Relaxed structures from a DFT study of an As vacancy near the interface of Al2O3 on As-terminated GaAs(001)

They can include metastable forms and reference structures, such as a clean host or a free molecule. Learned potentials proposed many of the starting structures, and made any amorphous part.

A periodic cell (Al56As55Ga48H4O78, charge -1), relaxed in r2SCAN:
241
Lattice="11.3358 0 0 0 11.3358 0 -0.0883 -0.3394 31.3893" pbc="T T T"
As 9.61 3.481 0.088
As 3.658 3.532 0.286
As 1.132 6.532 0.298
As 0.862 0.408 0.412
As 7.521 7.331 0.363
H 0.073 5.467 0.527
As 10.311 10.021 0.588
As 4.853 10.15 0.773
As 6.574 0.57 0.971
Ga 8.556 5.291 1.458
Ga 11.131 2.523 1.682
Ga 2.717 5.268 1.733
Ga 5.402 2.689 1.794
Ga 0.029 8.062 1.847
Ga 2.759 11.031 1.926
Ga 5.891 8.205 1.964
Ga 8.566 10.896 2.167
As 7.076 3.975 3.07
As 4.256 6.729 3.11
As 1.311 3.849 3.184
As 9.817 6.686 3.163
As 4.148 1.175 3.316
As 1.439 9.486 3.271
As 9.903 1.159 3.354
As 7.13 9.532 3.597
Ga 5.67 5.332 4.606
Ga 11.253 5.299 4.588
Ga 2.877 8.083 4.644
Ga 2.726 2.542 4.71
Ga 8.391 2.568 4.687
Ga -0.012 10.958 4.662
Ga 5.627 11.136 4.813
Ga 8.516 7.952 4.861
As 4.194 3.967 6.041
As 1.35 6.723 5.993
As 1.416 1.014 6.072
As 9.883 3.915 6.081
As 4.253 9.537 6.071
As 9.896 9.566 6.09
As 6.966 1.318 6.264
As 7.109 6.477 6.275
Ga -0.013 2.445 7.419
Ga 2.749 5.354 7.429
Ga -0.012 8.141 7.459
Ga 5.684 8.096 7.467
Ga 2.833 10.952 7.495
Ga 8.441 11.047 7.452
Ga 5.539 2.914 7.865
Ga 8.526 4.909 7.915
As 4.201 6.719 8.845
As 4.207 1.089 8.877
As 9.89 1.097 8.855
As 1.379 3.883 8.863
As 9.921 6.725 8.871
As 1.399 9.534 8.878
As 7.066 9.572 8.865
Ga 5.554 4.894 9.848
Ga 8.537 2.924 9.886
Ga 2.754 2.432 10.309
Ga 0.013 5.353 10.292
Ga 8.445 8.081 10.271
Ga 2.845 8.158 10.316
Ga 11.263 10.935 10.27
Ga 5.703 11.079 10.267
As 7.184 1.278 11.51
As 6.981 6.52 11.498
As 1.351 0.983 11.679
As 4.2 3.901 11.653
As 9.874 3.974 11.677
As 1.418 6.739 11.717
As 9.827 9.535 11.688
As 4.286 9.618 11.653
Ga 5.708 8.108 12.936
Ga 11.23 2.432 12.977
Ga 5.713 2.547 13.005
Ga 2.822 5.316 13.126
Ga 8.411 5.336 13.137
Ga 11.242 8.094 13.084
Ga 2.85 10.979 13.111
Ga 8.473 11.07 13.06
As 4.287 1.179 14.425
As 1.356 3.761 14.387
As 1.378 9.487 14.433
As 9.925 1.091 14.508
As 4.311 6.805 14.463
As 7.045 9.536 14.465
As 7.028 3.882 14.628
As 9.875 6.714 14.607
Ga 5.666 11.086 15.829
Ga 2.814 2.487 15.929
Ga 11.213 5.028 15.854
Ga 2.832 8.163 15.876
Ga 0.105 10.98 15.863
Ga 8.511 2.436 16.044
Ga 5.494 5.295 15.985
Ga 8.53 8.249 16.034
As 1.915 6.053 16.972
As 9.585 10.134 17.119
As 3.704 10.187 17.118
As 1.861 0.613 17.355
As 3.699 4.33 17.398
As 7.036 0.98 17.505
As 10.108 3.594 17.472
As 7.048 6.707 17.471
H 5.912 2.04 17.685
H 1.445 6.292 18.396
Al 8.696 5.224 18.566
Al 10.042 9.839 19.387
Al 4.24 10.265 19.467
O 9.736 6.117 19.68
Al 6.399 7.398 19.696
O 10.903 8.332 19.957
O 5.069 8.739 20.003
O 5.303 0.29 20.081
O 8.182 4.346 20.14
O 8.419 10.137 20.112
Al 7.27 0.13 20.243
O 2.24 7.499 20.226
O 2.578 10.316 20.164
O 2.726 1.992 20.262
Al 1.48 0.573 20.397
O 5.476 3.251 20.42
O 5.132 6.261 20.445
Al 1.195 9.079 20.382
O 0.064 10.656 20.399
O 8.252 1.606 20.549
Al 4.442 1.795 20.567
O 0.259 1.965 20.603
O 0.355 4.636 20.616
Al 3.949 7.56 20.696
Al 7.245 3.074 20.806
O 2.844 4.687 20.802
Al 1.549 5.917 20.769
O 7.742 7.75 20.781
Al 1.533 3.272 20.931
Al 9.883 4.762 20.908
Al 9.591 7.425 20.907
Al 4.594 4.703 21.13
Al 9.981 1.661 21.274
Al 7.873 9.245 21.846
O 9.691 3.272 22.058
O 9.605 8.903 22.146
O 7.203 10.925 22.102
O 9.735 6.058 22.164
O 1.069 9.061 22.161
O 1.776 0.62 22.278
O 4.403 1.7 22.343
O 3.771 7.721 22.434
Al 10.933 10.124 22.376
O 10.142 0.404 22.489
O 1.333 6.372 22.496
O 7.01 2.915 22.588
O 1.482 3.447 22.883
O 4.846 4.535 22.852
Al 3.406 0.393 23.02
Al 2.076 7.917 23.01
O 4.142 10.243 22.969
O 6.687 8.528 23.166
Al 4.945 8.808 23.267
Al 5.45 2.611 23.445
Al 8.571 3.068 23.414
Al 1.348 1.801 23.564
Al 7.511 0.225 23.737
Al 1.315 5.066 23.693
Al 9.54 5.943 23.89
O 8.638 1.55 24.223
O 11.204 10.329 24.185
O 6.017 0.94 24.369
O 8.5 4.515 24.37
Al 10.046 0.409 24.53
O 2.745 1.138 24.498
O 8.756 7.396 24.46
O -0.032 1.795 24.601
Al 4.605 5.062 24.591
O 11.105 5.383 24.639
O 2.76 5.609 24.588
O 8.653 10.418 24.561
O 2.06 8.479 24.67
Al 6.744 7.669 24.822
O 4.929 8.236 24.939
O 4.961 3.325 24.953
O 6.294 5.935 25.024
Al 9.118 8.893 25.346
Al 0.78 9.519 25.397
Al 7.511 4.896 25.846
Al 3.487 9.008 25.809
Al 5.619 0.371 26.008
O 4.259 10.598 25.956
Al 2.861 0.552 26.189
O 7.574 8.519 26.274
O 10.73 8.756 26.297
Al -0.019 1.991 26.381
Al 2.733 6.037 26.384
O 1.918 10.348 26.387
O 10.306 0.518 26.506
O 4.154 5.046 26.483
Al 10.829 5.122 26.474
O 8.999 5.632 26.619
Al 4.738 3.393 26.736
O 4.461 1.52 26.844
O 1.703 1.869 26.827
O 6.99 0.063 26.949
O 10.619 3.472 26.933
O 6.564 3.84 26.971
O 1.136 5.621 26.968
O 3.17 7.689 26.972
Al 7.715 8.408 28.005
Al 11.12 8.696 28.121
Al 10.328 0.325 28.283
O 3.781 3.166 28.427
Al 8.843 5.662 28.401
O 7.432 6.744 28.519
Al 1.701 2.357 28.577
O 9.41 8.616 28.63
Al 6.941 0.142 28.669
O 11.19 1.788 28.74
O 10.554 5.514 28.697
O 1.044 7.627 28.689
O 0.202 10.355 28.67
Al 4.444 1.409 28.767
Al 6.82 3.578 28.751
Al 2.968 7.716 28.771
O 8.494 4.022 28.885
Al 1.05 5.745 28.92
O 5.138 -0.229 29.021
O 6.244 1.935 29.002
O 8.805 0.017 29.125
O 2.656 0.9 29.079
Al 10.536 3.549 29.136
O 2.917 5.902 29.075
O 1.066 3.9 29.158
O 7.108 9.54 29.236
O 4.845 7.799 29.304
O 5.676 4.873 29.408
O 2.942 9.438 29.392
Al 3.917 4.497 29.649
Al 1.748 10.754 29.591
Al 6.113 6.584 29.776
Al 4.758 9.555 29.77
Al 8.798 9.734 29.985
H 6.913 0.348 30.906

A periodic cell (Al56As55Ga48H4O78, charge -1), relaxed in r2SCAN:
241
Lattice="11.3358 0 0 0 11.3358 0 -0.0883 -0.3394 31.3893" pbc="T T T"
As 9.584 3.437 0.044
As 3.591 3.515 0.287
As 1.051 6.504 0.273
As 7.523 7.271 0.311
As 0.838 0.373 0.386
H 11.308 5.453 0.482
As 10.286 9.99 0.571
As 4.833 10.117 0.754
As 6.54 0.55 0.958
Ga 8.524 5.234 1.431
Ga 11.108 2.488 1.64
Ga 2.606 5.24 1.727
Ga 5.346 2.663 1.779
Ga 11.315 8.026 1.851
Ga 5.862 8.125 1.878
Ga 2.72 10.986 1.894
Ga 8.534 10.87 2.143
As 7.035 3.943 3.037
As 4.163 6.723 3.03
As 1.197 3.836 3.205
As 9.786 6.622 3.166
As 4.081 1.14 3.281
As 9.909 1.122 3.308
As 1.398 9.459 3.259
As 7.107 9.424 3.499
Ga 5.562 5.328 4.491
Ga 8.428 2.549 4.623
Ga 2.812 8.045 4.637
Ga 5.569 10.985 4.641
Ga 2.648 2.525 4.67
Ga 11.126 5.238 4.709
Ga 11.304 10.938 4.663
Ga 8.5 7.918 4.832
As 7.028 1.051 5.965
As 4.17 3.915 5.954
As 1.343 6.669 6.032
As 4.164 9.563 6.03
As 1.329 1.057 6.092
As 6.924 6.542 6.15
As 9.922 9.493 6.083
As 9.601 3.962 6.248
Ga 5.866 2.721 7.341
Ga 11.228 2.548 7.419
Ga 2.816 5.317 7.436
Ga 5.593 8.153 7.423
Ga 8.431 10.95 7.394
Ga 11.302 8.075 7.533
Ga 2.851 11.058 7.487
Ga 7.412 4.702 7.87
As 9.752 6.617 8.738
As 9.889 1.042 8.827
As 4.371 1.218 8.764
As 1.388 3.899 8.851
As 4.244 6.734 8.875
As 7.071 9.537 8.851
As 1.433 9.563 8.851
Ga 6.049 5.407 10.03
Ga 2.919 2.548 10.232
Ga 11.293 5.413 10.165
Ga 8.601 8.139 10.234
Ga 5.682 11.047 10.187
Ga 2.842 8.17 10.298
Ga 0.028 10.967 10.277
Ga 8.723 2.308 10.51
As 4.43 4.043 11.515
As 1.465 1.094 11.618
As 4.277 9.651 11.647
As 7.077 1.065 11.739
As 9.906 4.028 11.698
As 1.411 6.721 11.673
As 7.157 6.82 11.729
As 9.918 9.591 11.707
Ga -0.007 2.482 12.984
Ga 5.708 2.642 13.048
Ga 2.927 5.341 13.028
Ga 5.73 8.274 13.044
Ga -0.026 8.112 13.079
Ga 2.873 11.045 13.094
Ga 8.468 5.387 13.231
Ga 8.551 10.993 13.197
As 4.303 1.236 14.442
As 1.451 3.828 14.367
As 1.423 9.532 14.427
As 10.001 1.132 14.514
As 4.34 6.85 14.455
As 7.069 9.587 14.61
As 7.074 3.919 14.662
As 9.953 6.767 14.651
Ga 5.701 -0.142 15.886
Ga 2.841 2.533 15.949
Ga -0.037 5.077 15.855
Ga 2.877 8.213 15.873
Ga 0.156 11.009 15.878
Ga 5.525 5.347 15.989
Ga 8.582 2.472 16.06
Ga 8.576 8.261 16.106
As 1.971 6.103 16.988
As 3.74 10.24 17.129
As 9.627 10.178 17.136
As 1.89 0.654 17.374
As 3.743 4.377 17.412
As 7.08 1.068 17.543
As 10.188 3.634 17.465
As 7.084 6.714 17.495
H 5.991 2.16 17.725
H 1.473 6.319 18.404
Al 8.737 5.226 18.571
Al 10.052 9.855 19.405
Al 4.253 10.274 19.481
O 9.753 6.125 19.699
Al 6.409 7.403 19.713
O 10.909 8.343 19.964
O 5.075 8.742 20.009
O 5.32 0.3 20.089
O 8.212 4.334 20.131
O 8.422 10.141 20.116
O 2.245 7.503 20.237
O 2.585 10.321 20.167
Al 7.282 0.138 20.272
O 2.736 2 20.271
Al 1.489 0.581 20.409
O 5.487 3.259 20.424
Al 1.202 9.085 20.392
O 0.074 10.666 20.414
O 5.141 6.268 20.454
O 8.269 1.61 20.57
Al 4.453 1.803 20.574
O 0.267 1.973 20.61
O 0.363 4.639 20.627
Al 3.954 7.564 20.704
Al 7.257 3.078 20.808
O 2.851 4.693 20.811
Al 1.555 5.921 20.783
O 7.753 7.754 20.795
Al 1.542 3.276 20.945
Al 9.896 4.768 20.926
Al 9.602 7.433 20.923
Al 4.602 4.709 21.136
Al 9.994 1.67 21.29
Al 7.878 9.246 21.862
O 9.703 3.279 22.074
O 7.212 10.928 22.114
O 9.739 6.063 22.179
O 9.613 8.912 22.154
O 1.076 9.065 22.169
O 1.78 0.627 22.285
O 4.408 1.705 22.347
O 3.772 7.723 22.441
Al 10.944 10.132 22.388
O 10.153 0.412 22.501
O 1.33 6.374 22.508
O 7.015 2.919 22.59
O 1.483 3.449 22.893
O 4.852 4.538 22.856
Al 3.411 0.398 23.025
Al 2.078 7.917 23.019
O 4.149 10.25 22.953
O 6.685 8.531 23.169
Al 4.943 8.814 23.272
Al 5.453 2.618 23.447
Al 8.573 3.068 23.422
Al 1.348 1.803 23.579
Al 7.514 0.229 23.749
Al 1.307 5.066 23.706
Al 9.534 5.939 23.906
O 8.639 1.552 24.231
O 11.212 10.336 24.192
O 6.017 0.944 24.37
O 8.488 4.515 24.374
Al 10.051 0.413 24.542
O 2.747 1.135 24.502
O 8.746 7.397 24.459
O -0.031 1.803 24.619
Al 4.599 5.061 24.596
O 2.758 5.61 24.592
O 8.657 10.417 24.561
O 11.098 5.377 24.654
O 2.06 8.483 24.676
Al 6.739 7.666 24.823
O 4.925 8.238 24.94
O 4.945 3.322 24.952
O 6.283 5.934 25.028
Al 9.111 8.892 25.346
Al 0.778 9.519 25.406
Al 7.496 4.891 25.849
Al 3.485 9.004 25.815
Al 5.614 0.37 26.007
O 4.254 10.596 25.951
Al 2.857 0.55 26.194
O 7.563 8.525 26.265
O 10.723 8.747 26.291
Al -0.023 1.985 26.407
Al 2.726 6.029 26.388
O 1.915 10.347 26.397
O 10.299 0.508 26.501
O 4.146 5.039 26.491
Al 10.816 5.123 26.498
O 8.983 5.631 26.612
Al 4.723 3.384 26.735
O 4.457 1.516 26.846
O 1.708 1.876 26.822
O 6.986 0.063 26.945
O 10.598 3.467 26.953
O 6.548 3.826 26.966
O 1.133 5.607 26.969
O 3.162 7.68 26.971
Al 7.693 8.397 27.994
Al 11.103 8.675 28.116
Al 10.319 0.305 28.276
O 3.742 3.149 28.433
Al 8.821 5.662 28.395
O 7.395 6.729 28.479
Al 1.723 2.36 28.574
O 9.391 8.589 28.617
Al 6.932 0.129 28.665
O 11.194 1.768 28.707
Al 6.804 3.566 28.747
O 10.54 5.514 28.659
O 1.033 7.616 28.683
O 0.185 10.333 28.658
Al 4.433 1.392 28.765
Al 2.955 7.704 28.768
O 8.473 4.024 28.871
Al 1.034 5.737 28.926
O 5.129 -0.246 29.006
O 6.225 1.925 29.003
O 8.796 -0.001 29.117
O 2.648 0.879 29.067
Al 10.524 3.528 29.09
O 1.047 3.89 29.149
O 2.9 5.893 29.084
O 7.094 9.528 29.227
O 4.831 7.784 29.29
O 5.644 4.847 29.397
O 2.932 9.424 29.376
Al 1.734 10.736 29.573
Al 3.886 4.481 29.659
Al 6.091 6.558 29.747
Al 4.745 9.54 29.756
Al 8.784 9.714 29.973
H 6.886 0.331 30.896

A periodic cell (Al56As55Ga48H4O78, charge -1), relaxed in r2SCAN:
241
Lattice="11.3358 0 0 0 11.3358 0 -0.0883 -0.3394 31.3893" pbc="T T T"
As 9.667 3.449 0.08
As 3.677 3.499 0.272
As 1.166 6.502 0.294
As 7.562 7.281 0.321
As 0.892 0.379 0.398
H 0.105 5.438 0.523
As 10.344 9.994 0.567
As 4.88 10.11 0.767
As 6.596 0.541 0.953
Ga 8.598 5.252 1.438
Ga 11.206 2.5 1.673
Ga 2.749 5.234 1.731
Ga 5.423 2.656 1.778
Ga 0.06 8.038 1.832
Ga 5.928 8.133 1.919
Ga 2.782 10.999 1.91
Ga 8.601 10.879 2.134
As 7.098 3.951 3.048
As 9.867 6.645 3.143
As 4.29 6.679 3.108
As 1.391 3.812 3.21
As 4.164 1.142 3.302
As 9.954 1.135 3.316
As 1.473 9.452 3.262
As 7.173 9.466 3.517
Ga 8.441 2.547 4.628
Ga 5.693 5.279 4.62
Ga 11.307 5.263 4.576
Ga 2.905 8.038 4.635
Ga 0.033 10.947 4.641
Ga 5.636 11.016 4.695
Ga 2.831 2.533 4.777
Ga 8.561 7.934 4.809
As 9.88 3.933 6.049
As 1.433 6.652 6.014
As 9.969 9.506 6.047
As 1.421 1.023 6.073
As 7.05 1.113 6.063
As 4.247 9.523 6.056
As 4.384 3.859 6.184
As 7.116 6.525 6.224
Ga 11.282 2.444 7.403
Ga 0.052 8.114 7.446
Ga 8.515 10.981 7.384
Ga 2.822 5.245 7.463
Ga 5.718 8.134 7.452
Ga 2.82 10.944 7.489
Ga 5.887 2.493 7.82
Ga 8.516 5.059 7.819
As 9.758 1.18 8.82
As 4.168 6.798 8.838
As 4.203 1.045 8.873
As 1.328 3.893 8.862
As 9.939 6.773 8.858
As 1.339 9.593 8.88
As 7.058 9.621 8.854
Ga 8.009 3.013 9.397
Ga 2.751 2.463 10.237
Ga 8.495 8.196 10.22
Ga 11.237 5.314 10.319
Ga 2.744 8.207 10.333
Ga 11.187 11.045 10.253
Ga 5.661 11.069 10.326
Ga 5.376 5.607 10.528
As 7.153 1.26 11.526
As 9.621 3.895 11.498
As 1.319 1.067 11.659
As 4.174 3.9 11.698
As 1.351 6.719 11.708
As 7.098 6.793 11.72
As 4.21 9.63 11.681
As 9.819 9.603 11.712
Ga 11.095 2.502 12.891
Ga 5.72 2.526 13.036
Ga 11.217 8.116 13.082
Ga 5.639 8.257 13.08
Ga 2.783 11.031 13.107
Ga 8.406 11.099 13.087
Ga 2.748 5.33 13.161
Ga 8.452 5.289 13.171
As 4.225 1.218 14.438
As 1.258 3.773 14.365
As 1.34 9.517 14.436
As 9.895 1.12 14.497
As 4.262 6.822 14.49
As 6.996 3.903 14.648
As 9.853 6.744 14.621
As 7.013 9.612 14.566
Ga 2.732 2.513 15.923
Ga 11.179 5.062 15.867
Ga 2.789 8.197 15.891
Ga 0.066 11.01 15.863
Ga 5.613 11.162 15.877
Ga 8.494 2.455 16.048
Ga 5.455 5.309 16.005
Ga 8.498 8.26 16.069
As 1.872 6.083 16.982
As 3.663 10.221 17.134
As 9.559 10.157 17.131
As 1.812 0.635 17.372
As 3.639 4.345 17.394
As 7.009 1.036 17.533
As 10.095 3.604 17.475
As 7.03 6.7 17.485
H 5.912 2.119 17.732
H 1.389 6.305 18.403
Al 8.685 5.222 18.577
Al 10.034 9.846 19.393
Al 4.23 10.267 19.477
O 9.73 6.117 19.685
Al 6.392 7.398 19.706
O 10.895 8.334 19.953
O 5.059 8.738 20.002
O 5.297 0.288 20.09
O 8.409 10.138 20.116
O 8.178 4.347 20.153
O 2.233 7.495 20.229
O 2.568 10.315 20.17
Al 7.264 0.133 20.258
O 2.723 1.99 20.267
Al 1.473 0.573 20.4
O 5.473 3.252 20.426
Al 1.186 9.077 20.386
O 0.055 10.657 20.41
O 5.126 6.261 20.45
O 8.252 1.606 20.559
Al 4.439 1.796 20.573
O 0.255 1.965 20.608
O 0.352 4.634 20.62
Al 3.941 7.559 20.698
Al 7.241 3.073 20.813
O 2.842 4.684 20.809
Al 1.547 5.913 20.776
O 7.739 7.751 20.785
Al 1.531 3.269 20.937
Al 9.881 4.762 20.914
Al 9.588 7.426 20.911
Al 4.592 4.704 21.138
Al 9.98 1.662 21.283
Al 7.87 9.245 21.85
O 9.692 3.272 22.065
O 9.603 8.905 22.147
O 7.202 10.926 22.11
O 9.738 6.059 22.168
O 1.063 9.055 22.164
O 1.772 0.618 22.281
O 4.401 1.698 22.347
O 3.767 7.72 22.435
Al 10.932 10.125 22.381
O 10.142 0.406 22.498
O 1.332 6.367 22.503
O 7.01 2.91 22.595
O 1.483 3.442 22.887
O 4.849 4.538 22.856
Al 3.404 0.387 23.017
Al 2.073 7.914 23.013
O 4.148 10.241 22.956
O 6.687 8.525 23.168
Al 4.944 8.805 23.268
Al 8.571 3.065 23.42
Al 5.452 2.599 23.451
Al 1.349 1.796 23.572
Al 7.518 0.224 23.743
Al 1.318 5.059 23.7
Al 9.544 5.938 23.894
O 8.64 1.549 24.233
O 11.208 10.329 24.189
O 6.021 0.935 24.371
O 8.502 4.513 24.373
Al 10.051 0.409 24.54
O 2.749 1.127 24.498
O 8.76 7.392 24.461
O -0.028 1.795 24.615
Al 4.609 5.056 24.594
O 11.108 5.373 24.644
O 2.764 5.601 24.594
O 8.658 10.414 24.562
O 2.063 8.477 24.671
Al 6.746 7.664 24.822
O 4.929 8.23 24.938
O 4.956 3.317 24.952
O 6.298 5.931 25.028
Al 9.122 8.889 25.345
Al 0.784 9.517 25.4
Al 7.515 4.894 25.85
Al 3.489 9 25.811
Al 5.627 0.36 26.009
O 4.265 10.589 25.953
Al 2.87 0.544 26.189
O 7.576 8.517 26.269
O 10.736 8.746 26.295
Al -0.011 1.98 26.4
Al 2.739 6.025 26.389
O 1.926 10.341 26.39
O 10.312 0.505 26.507
O 4.162 5.037 26.488
Al 10.833 5.114 26.48
O 9.008 5.622 26.622
Al 4.741 3.381 26.734
O 4.473 1.509 26.844
O 1.719 1.867 26.82
O 7 0.051 26.947
O 10.623 3.464 26.951
O 6.571 3.825 26.965
O 1.141 5.61 26.969
O 3.174 7.678 26.971
Al 7.72 8.392 27.998
Al 11.127 8.676 28.118
Al 10.34 0.305 28.283
O 3.771 3.148 28.423
Al 8.85 5.65 28.407
O 7.43 6.725 28.493
Al 1.737 2.353 28.569
O 9.416 8.592 28.623
Al 6.953 0.124 28.667
O 11.212 1.768 28.72
Al 6.829 3.562 28.743
O 10.563 5.503 28.697
O 1.053 7.613 28.692
O 0.211 10.334 28.665
Al 4.456 1.391 28.766
Al 2.978 7.7 28.77
O 8.499 4.011 28.889
Al 1.059 5.732 28.923
O 5.151 -0.247 29.016
O 6.251 1.922 28.998
O 8.817 -0.004 29.123
O 2.67 0.879 29.065
Al 10.555 3.531 29.111
O 2.927 5.887 29.068
O 1.08 3.886 29.151
O 7.117 9.522 29.232
O 4.856 7.779 29.298
O 5.677 4.851 29.392
O 2.959 9.421 29.384
Al 3.921 4.479 29.644
Al 1.763 10.735 29.576
Al 6.122 6.558 29.756
Al 4.774 9.535 29.763
Al 8.808 9.71 29.98
H 6.918 0.332 30.885

A periodic cell (Al56As55Ga48H4O78, charge -1), relaxed in r2SCAN:
241
Lattice="11.3358 0 0 0 11.3358 0 -0.0883 -0.3394 31.3893" pbc="T T T"
As 9.595 3.498 0.064
As 3.608 3.558 0.294
As 1.092 6.556 0.277
As 7.51 7.343 0.345
As 0.845 0.438 0.403
H 0.016 5.505 0.501
As 10.292 10.059 0.59
As 4.834 10.182 0.757
As 6.539 0.621 0.936
Ga 8.537 5.306 1.442
Ga 11.11 2.56 1.675
Ga 2.652 5.295 1.733
Ga 5.358 2.715 1.79
Ga 0.007 8.09 1.836
Ga 5.873 8.225 1.931
Ga 2.734 11.05 1.914
Ga 8.541 10.98 2.127
As 7.053 3.991 3.052
As 9.807 6.702 3.148
As 4.211 6.758 3.068
As 1.243 3.885 3.209
As 4.102 1.2 3.307
As 1.411 9.514 3.266
As 9.885 1.21 3.355
As 7.111 9.599 3.519
Ga 5.619 5.351 4.543
Ga 2.842 8.093 4.628
Ga 2.677 2.569 4.701
Ga 8.37 2.611 4.701
Ga 11.164 5.303 4.659
Ga 11.305 11.003 4.658
Ga 8.52 8.062 4.751
Ga 5.593 11.141 4.763
As 4.2 3.943 6.006
As 1.351 6.711 5.999
As 4.187 9.593 6.036
As 1.341 1.08 6.101
As 7.028 6.681 6.077
As 9.909 9.579 6.08
As 6.966 1.263 6.213
As 9.703 4.01 6.219
Ga 2.797 5.351 7.416
Ga 5.614 8.159 7.412
Ga 8.411 11.005 7.444
Ga 11.255 2.547 7.459
Ga 0.007 8.149 7.455
Ga 2.779 10.976 7.489
Ga 5.561 2.767 7.767
Ga 8.205 5.338 7.854
As 4.338 6.625 8.82
As 4.2 1.042 8.867
As 9.932 1.01 8.855
As 1.43 3.874 8.861
As 9.93 6.774 8.871
As 1.459 9.472 8.884
As 7.078 9.52 8.865
Ga 6.086 4.801 9.364
Ga 0.01 5.317 10.223
Ga 5.657 10.964 10.23
Ga 2.868 2.472 10.333
Ga 2.923 8.041 10.298
Ga 8.492 8.093 10.341
Ga 0.03 10.879 10.301
Ga 8.736 2.226 10.548
As 4.447 3.986 11.466
As 7.031 6.54 11.539
As 1.423 1.002 11.672
As 9.896 3.969 11.713
As 1.439 6.659 11.695
As 4.291 9.544 11.68
As 9.898 9.527 11.734
As 7.064 1.003 11.755
Ga -0.034 2.412 13.014
Ga 5.68 2.596 13.039
Ga 2.952 5.246 13.026
Ga 5.776 8.087 12.972
Ga -0.027 8.045 13.09
Ga 2.877 10.958 13.114
Ga 8.417 5.365 13.186
Ga 8.534 10.928 13.221
As 4.308 1.16 14.442
As 1.446 3.757 14.372
As 1.415 9.462 14.444
As 9.974 1.074 14.541
As 4.341 6.772 14.454
As 9.938 6.691 14.637
As 7.057 9.47 14.573
As 7.068 3.863 14.652
Ga 2.84 2.458 15.946
Ga 11.289 5.01 15.854
Ga 2.879 8.136 15.876
Ga 0.144 10.947 15.886
Ga 5.699 11.09 15.867
Ga 5.519 5.274 15.989
Ga 8.559 2.426 16.071
Ga 8.572 8.193 16.094
As 1.973 6.029 16.991
As 9.612 10.113 17.131
As 3.733 10.172 17.133
As 1.886 0.591 17.374
As 3.742 4.299 17.413
As 7.071 0.985 17.532
As 10.163 3.591 17.479
As 7.067 6.673 17.494
H 5.962 2.059 17.714
H 1.485 6.253 18.413
Al 8.731 5.21 18.573
Al 10.057 9.838 19.403
Al 4.256 10.262 19.483
O 9.751 6.117 19.694
Al 6.414 7.391 19.711
O 10.917 8.33 19.971
O 5.086 8.736 20.017
O 5.316 0.292 20.088
O 8.208 4.333 20.141
O 8.432 10.137 20.121
O 2.252 7.5 20.235
O 2.593 10.315 20.176
Al 7.284 0.131 20.256
O 2.735 1.993 20.268
Al 1.491 0.574 20.406
O 5.488 3.251 20.423
Al 1.208 9.08 20.395
O 0.077 10.657 20.41
O 5.142 6.26 20.454
O 8.266 1.606 20.563
Al 4.452 1.796 20.571
O 0.268 1.966 20.609
O 0.364 4.635 20.626
Al 3.96 7.559 20.707
Al 7.256 3.072 20.809
O 2.852 4.688 20.806
Al 1.557 5.918 20.776
O 7.757 7.75 20.793
Al 1.542 3.272 20.939
Al 9.896 4.762 20.924
Al 9.604 7.424 20.92
Al 4.602 4.701 21.131
Al 9.993 1.665 21.285
Al 7.883 9.246 21.856
O 9.705 3.274 22.072
O 7.212 10.927 22.109
O 9.742 6.058 22.177
O 9.616 8.906 22.156
O 1.08 9.064 22.173
O 1.781 0.625 22.285
O 4.408 1.706 22.346
O 3.779 7.723 22.444
Al 10.945 10.128 22.387
O 10.153 0.408 22.498
O 1.335 6.375 22.502
O 7.017 2.92 22.591
O 1.487 3.451 22.891
O 4.852 4.536 22.853
Al 3.412 0.4 23.025
Al 2.083 7.917 23.02
O 4.149 10.25 22.966
O 6.691 8.532 23.169
Al 4.95 8.816 23.272
Al 5.453 2.621 23.445
Al 8.576 3.071 23.42
Al 1.349 1.805 23.572
Al 7.515 0.231 23.743
Al 1.312 5.069 23.702
Al 9.54 5.944 23.903
O 8.641 1.554 24.229
O 11.211 10.336 24.194
O 6.019 0.949 24.369
O 8.496 4.518 24.373
Al 10.051 0.415 24.539
O 2.748 1.143 24.502
O 8.754 7.402 24.463
O -0.03 1.806 24.613
Al 4.604 5.068 24.591
O 2.762 5.618 24.588
O 8.658 10.422 24.564
O 11.104 5.386 24.652
O 2.066 8.486 24.678
Al 6.747 7.674 24.825
O 4.934 8.248 24.944
O 4.956 3.331 24.953
O 6.289 5.941 25.022
Al 9.119 8.898 25.348
Al 0.784 9.524 25.405
Al 7.502 4.9 25.844
Al 3.492 9.016 25.813
Al 5.617 0.383 26.007
O 4.258 10.609 25.957
Al 2.859 0.56 26.193
O 7.573 8.53 26.273
O 10.729 8.76 26.299
Al -0.02 2 26.396
Al 2.734 6.047 26.384
O 1.917 10.358 26.395
O 10.304 0.525 26.508
O 4.152 5.054 26.486
Al 10.823 5.138 26.496
O 8.985 5.642 26.612
Al 4.73 3.4 26.735
O 4.458 1.531 26.845
O 1.707 1.885 26.826
O 6.99 0.079 26.945
O 10.609 3.481 26.95
O 6.554 3.846 26.97
O 1.141 5.627 26.968
O 3.171 7.697 26.974
Al 7.707 8.42 28.004
Al 11.112 8.703 28.121
Al 10.324 0.331 28.283
O 3.755 3.172 28.433
Al 8.828 5.678 28.394
O 7.415 6.756 28.509
Al 1.72 2.379 28.576
O 9.402 8.622 28.631
Al 6.936 0.149 28.664
O 11.195 1.793 28.727
Al 6.809 3.59 28.75
O 10.548 5.534 28.659
O 1.04 7.638 28.683
O 0.193 10.36 28.672
Al 4.438 1.414 28.762
Al 2.96 7.727 28.77
O 8.481 4.04 28.877
Al 1.045 5.758 28.918
O 5.131 -0.224 29.002
O 6.229 1.949 28.999
O 8.8 0.03 29.123
O 2.653 0.907 29.078
Al 10.532 3.552 29.101
O 2.909 5.915 29.08
O 1.055 3.914 29.152
O 7.103 9.556 29.232
O 4.835 7.813 29.3
O 5.659 4.879 29.407
O 2.93 9.449 29.388
Al 1.738 10.767 29.589
Al 3.899 4.507 29.655
Al 6.098 6.593 29.767
Al 4.743 9.568 29.761
Al 8.791 9.746 29.982
H 6.847 0.43 30.867
